Calculated properties

* O vacancy near the interface of SiO$_{2}$ on Si$_{0.75}$Ge$_{0.25}$(110) strained to Si, 4.3 Å into the amorphous SiO2 from interface 1, at a site bonded to 2 Si: r2SCAN meta-GGA (remark: one site in one model; one charge is only metastable; the same calculation in HSE06 missed its lab check) thermodynamic charge-state transition energy (+2/+1) from the valence band top of Si$_{0.75}$Ge$_{0.25}$ -0.87 eV, thermodynamic charge-state transition energy (+2/0) from the valence band top of Si$_{0.75}$Ge$_{0.25}$ -1.88 eV, thermodynamic charge-state transition energy (+1/0) from the valence band top of Si$_{0.75}$Ge$_{0.25}$ -2.90 eV
* Te on Si's site near the interface of pseudomorphic Si0.75Ge0.25 on Si(001), 2.1 Å into the Si0.75Ge0.25 from interface 1, at a site bonded to 4 Si: HSE06 hybrid DFT (remark: one site in one model; includes a wider rearrangement of the stack; this method missed its lab check) thermodynamic charge-state transition energy (+2/+1) from the valence band top of Si$_{0.75}$Ge$_{0.25}$ 0.51 eV, thermodynamic transition level (+2/+1), energy below the conduction band edge of Si$_{0.75}$Ge$_{0.25}$ 0.40 eV, trap energy E$_{T}$ − E$_{V}$ for the +2/+1 transition, referenced to the Si valence band 0.77 eV, (+2/+1) charge transition level below the CBM of Si 0.36 eV, thermodynamic charge-state transition energy (+1/0) from the valence band top of Si$_{0.75}$Ge$_{0.25}$ 0.74 eV, thermodynamic transition level (+1/0), energy below the conduction band edge of Si$_{0.75}$Ge$_{0.25}$ 0.17 eV
* P_Si near the interface of HfO$_{2}$/SiO$_{2}$ on Si$_{0.75}$Ge$_{0.25}$(001) strained to Si, 2.1 Å into the Si0.75Ge0.25 from interface 1, the upper (001) face of Si0.75Ge0.25 against SiO2: r2SCAN meta-GGA (remark: one site in one model; includes a wider rearrangement of the stack; the same calculation in HSE06 missed its lab check) thermodynamic charge-state transition energy (+1/0) from the valence band top of Si$_{0.75}$Ge$_{0.25}$ 0.30 eV